DFT results

We ran PET-OMat-S (machine-learned potential) on PtAgCu5Al (space group R3m) and found that its volume per atom is 13.4 Å³ per atom.